Calculated properties

orthorhombic Bi₃Ga₂Mg₃ (No. 69) by LAK (remark: doubtful: it includes the strain energy of another functional's geometry) => energy of mixing from GaBi3 and GaMg3 in the Pm-3m structure 10.14 meV/atom